DFT results

1. Sc4TaPN4 (Immm): r2SCAN meta-GGA average distance between P and its 6 nearest neighbours 2.443 Å
2. Sc$_{8}$C$_{4}$Sb$_{2}$AsP (Imm2): GGA-PBEsol average distance between P and its 6 nearest neighbours 2.723 Å